Computed values

Compound & Space group & System & Method & Remark & Result \\
\hline
YTiO₂S & P4/mmm, tetragonal & - & MACE-MPA-0 (machine-learned potential) & - & elastic constant C44 24.46 GPa; Poisson's ratio (Hill average) 0.334; longitudinal speed of sound in a polycrystal 6.566 km/s; transverse speed of sound in a polycrystal 3.281 km/s; elastic Debye temperature 447.9 K \\
Co₇Zn₅B₃ & Pmma, orthorhombic & - & DFT-PBE & - & formation energy -0.17 eV/atom \\
GeP & - & sheet, -2.4% biaxial strain in its plane & PW91 & doubtful & mean electron effective mass 0.84 m_e \\
Rh₃Te₈ & R3̄, rhombohedral & uniaxial strain ε = -2.25% along [11̄00] & DFT-r2SCAN & - & density of states within about 0.4 eV of the Fermi level 0.295 states/eV per atom \\
BiRu₂AlO₆ & R3, rhombohedral & - & AM05 & - & density of states within about 0.2 eV of the Fermi level 0.865 states/eV per atom \\
Mg₂SnSiN₄ & Pc, monoclinic & - & MACE-MPA-0 (machine-learned potential) & - & bulk modulus 139 GPa \\
WTi₂ & I4/mmm, tetragonal & biaxially strained by +0.75% in the (001) plane & DFT-PBEsol & - & calculated band gap 0.00 eV \\
moissanite-6H (carborundum) & - & - & MACE-MPA-0 (machine-learned potential) & - & energy relative to the P3m1 structure 0.20 meV/atom \\